## quartz (silicon(IV) oxide) (P3_221, #154), fluorine at an interstitial site neighboring hydrogen at an interstitial site (F_i–H_i), charge +1, spin 1/2, about C1 symmetry, nucleus: F with 1 Si at 1.63 Å, part of the defect, 2.08 Å from the atom with the most spin
r²SCAN on HSE06 geometries results
remark: HSE06, which gave the structure, may spread the hole too far; in a test radical the isotropic part was over 25% off the all-electron value
isotropic ¹⁹F hyperfine coupling a: 236 MHz
axial ¹⁹F hyperfine coupling b (A∥ = a + 2b): 297 MHz

## H impurity at the bcc Mo Σ7 (321)[-111] symmetric tilt GB, solute concentration at the boundary of 1 atom/0.93 nm²
PBEsol results
remark: only its sign in r2SCAN was checked against measurements
Rice-Wang change in the work of separation per solute atom (negative if embrittling) (solute at its most stable site on either fracture surface): -0.55 eV

## free-standing (011) slab of polar orthorhombic (Pca21) ZrO2 with 4 cation layers, polar axis along c, 3 H2O adsorbed on each surface and 1 H⁺ transferred from the positive to the negative surface per 38 Å² cell
r²SCAN+rVV10 results
remark: not checked against measurements
surface energy (mean of both faces, relative to the crystal and free H2O at 0 K): -0.11 J/m2
energy relative to the bulk monoclinic (P21/c) phase and free H2O at 0 K: -30.5 meV per cation
energy of the crystal that it was cut from relative to the bulk monoclinic (P21/c) phase: 34.8 meV per cation

## amorphous mixed oxide of indium, gallium and zinc in the atomic proportions 1:1:2, O atom (bonded to 3 In and 1 Zn; 2.99 Å from the defect) at an O vacancy holding one H (charge +1; as H on metal; the missing O was bonded to 3 In and 1 Zn; nearest metals Zn at 1.9 Å, In at 2.2 Å, In at 2.3 Å, In at 2.7 Å and Zn at 3.6 Å)
r2SCAN results
remark: such values missed their lab check; a learned potential made the glass; includes a lasting rearrangement of the glass
quadrupole coupling C_Q of ¹⁷O: -2.14 MHz
field-gradient asymmetry η: 0.61

## amorphous InGaZnO4 of low density (5.53 g/cm³), H atom (neighbours Zn at 1.67 Å (which has 3 O), Zn at 1.67 Å (1 O); nearest O at 2.45 and 2.85 Å) at an O vacancy holding one H (charge -1; as H on metal; the missing O was bonded to 1 In and 2 Zn; nearest metals Zn at 1.2 Å, In at 1.9 Å, Zn at 2.1 Å, Ga at 3.1 Å and Zn at 3.7 Å)
r2SCAN results
remark: such values missed their lab check, which had only other elements; a learned potential made the glass; metals trap two of the electrons, and in HSE06 such forms are almost never as stable as charge +1; includes a lasting rearrangement of the glass
quadrupole coupling C_Q of ²H: 0.054 MHz
field-gradient asymmetry η: 0.53

## diamond cubic elemental silicon, substitutional antimony impurity neighboring nitrogen at an interstitial site (Sb_Si–N_i), charge +2, Cs symmetry, local vibrational mode: the highest of 2, mainly a stretch of Si-N
HSE06 at r²SCAN's lattice results
harmonic wavenumber (64-site cell, one k-point): 900 cm-1

## elementary step CH2NH* + * → CH2N* + H* on Ru(10-15)
harmonic transition-state theory on optB88-vdW//rev-vdW-DF2 results
remark: the same calculation in rev-vdW-DF2 missed its lab check on barriers
log10 of the forward rate constant in s⁻¹ (200 °C): 3.0
log10 of the forward rate constant in s⁻¹ (300 °C): 4.9
log10 of the forward rate constant in s⁻¹ (400 °C): 6.2
log10 of the backward rate constant in s⁻¹ (300 °C, per site at unit coverages): 1.5
log10 of the reaction probability per collision from the gas (300 °C): 0.0

## SiH2Cl2/r-TiO2(110) (clean), adsorbed without dissociation, 0.87/nm²
r²SCAN+rVV10 results
remark: at best metastable, as a reacted form is lower in r2SCAN+rVV10
deformation energy of the surface: 0.06 eV
deformation energy of the adsorbate: 0.02 eV
interaction energy of the deformed adsorbate and surface: -0.91 eV
nonlocal dispersion term of the adsorption energy: -0.38 eV
zero-point energy change on adsorption: 0.03 eV
highest harmonic wavenumber of the adsorbate: 2339 cm-1

## alpha-La3Al11, r2SCAN-relaxed structure, a < b < c
HSE06 results
ballistic conductance per area (across the (111) plane): 0.280 ×10¹⁵ S/m²

## 2-atom manganese nucleus on the clean monoclinic HfO2(-111) surface, putative global minimum, unreacted with the surface
r²SCAN+rVV10 results
remark: this method missed its lab check; rests on an intact structure that is metastable against reacting with the surface
binding energy per atom against isolated adatoms (positive if bound): 0.30 eV
energy to detach one atom as an isolated adatom: 0.59 eV

## layered hexagonal (held flat) AlN, clamped to the wurtzite phase's (0001) plane at -2% biaxial strain
r²SCAN+rVV10 results
remark: not checked against measurements
lattice constant a: 3.042 Å
lattice constant c: 4.504 Å

## a shorted capacitor of polar (Pca21) Hf0.5Zr0.5O2 (111) between Ru(0001) electrodes, 6 cation planes thick, ordered alloy, hcp Ru strained to fit the film, abrupt single-domain model, polarization counted from cubic fluorite, with 1/4 O added for each outermost cation at its top interface
PBEsol on r²SCAN+rVV10 geometries results
remark: not checked against measurements; such voltages were far off in lab checks, mostly with the wrong sign
built-in voltage (top electron barrier minus bottom, at zero displacement field): 0.02 V

## α-aluminium oxide, carbon incorporated on the oxygen sublattice (C_O), charge -1, spin 1/2, about C2 symmetry, nucleus: C with 4 Al at 1.88 to 1.97 Å, part of the defect and with the most spin
r²SCAN on HSE06 geometries results
net spin on the atom (in its Voronoi cell): 0.739 electrons